Simulation summary

[PBEsol] RbFeS2 [Immm], Mn substituting for Fe, 1 in 8: computed gap between the highest occupied and lowest unoccupied levels = 0.000 eV
[HSE06] tetragonal Sn2TiO4 [P4_2/mbc, no. 135], P substitutional on Sn (P_Sn), 1 in 8: computed gap between the highest occupied and lowest unoccupied levels = 0.000 eV